We ran HSE06 on cubic ordered ZnTe<sub>0.25</sub>Se<sub>0.75</sub> (P-43m, cubic) and found that its theoretical lowest direct bandgap is 2.13 eV, its theoretical SOC-corrected band gap is 1.93 eV and its theoretical spin-orbit-corrected direct band-gap energy is 1.93 eV. When tetragonal Y<sub>5</sub>Ir<sub>2</sub>In (I4/mcm, tetragonal) is calculated with r²SCAN, the minimum Y–Ir interatomic distance is 2.85 Å and the minimum Y–In interatomic distance is 3.33 Å. We ran HSE06 on tetragonal KCoOsP<sub>2</sub> (I-4m2, tetragonal) and found that its theoretical band gap is 0.00 eV. When monoclinic Ag<sub>2</sub>SbPS<sub>4</sub> (Cm, monoclinic) is calculated with HSE06, the theoretical lowest direct bandgap is 2.01 eV, the theoretical SOC-corrected band gap is 1.90 eV and the theoretical spin-orbit-corrected direct band-gap energy is 1.97 eV. We ran r2SCAN + spin-orbit coupling on MnTiO<sub>3</sub>-II and found that its magnetocrystalline anisotropy K is -0.081 MJ/m³ and its MCA energy is -0.027 meV per magnetic atom. When U3Fe4Ge4 (Immm) is calculated with r²SCAN, the average net Bader charge per U atom is 1.31 e, the average net Bader charge per Fe atom is -0.01 e and the average net Bader charge per Ge atom is -0.97 e. We ran r²SCAN on ZnPt2Se3 (P-3m1) and found that its average interband ε₂ between 800 and 2500 nm is 27. When triclinic Pd<sub>2</sub>Ag<sub>5</sub>Au<sub>2</sub> (P-1, triclinic) is calculated with r²SCAN, the EFG tensor eigenvalue V<sub>zz</sub> for Pd is 0.58 ×10²¹ V/m², the EFG asymmetry parameter η at the Pd site is 0.80, the magnitude of e²qQ/h at the Pd site is 9.27 MHz and the highest NQR transition frequency for Pd is 2.53 MHz. When tetragonal Zr<sub>4</sub>Pt (I4/m, tetragonal) is calculated with r²SCAN, the real part of the dielectric function at 633 nm is -7.3 and the dielectric loss factor ε″ at 633 nm wavelength is 21. When La4Ni3Ge (Pmm2) is calculated with r²SCAN, the R at λ = 450 nm is 52 %, the R at λ = 550 nm is 53 %, the R at λ = 633 nm is 54 % and the R at λ = 650 nm is 53 %. We ran r2SCAN shifted to the HSE06 gap on monoclinic KTl<sub>3</sub>F<sub>6</sub> (P2<sub>1</sub>/c, monoclinic) and found that its refractive index n (λ → ∞) is 1.71, its ion-clamped dielectric constant is 2.91, its optical constant n at 589 nm is 1.74, its long-wavelength refractive-index anisotropy is 0.017, its double refraction for 589 nm light is 0.019 and its Abbe value is 27. We ran r2SCAN+rVV10 shifted to the HSE06 gap on (C6H8N2)(C6I2F4) (P-1) and found that its direct absorption onset at α = 1 μm⁻¹ is 4.04 eV, its theoretical absorption onset relative to the band gap is 0.14 eV, its direct absorption onset at α = 10 μm⁻¹ is 4.59 eV, its direct absorption coefficient at 589 nm is 0.00 per μm and its ideal PCE at 0.5 μm absorber thickness (direct transitions only) is 0.0 %.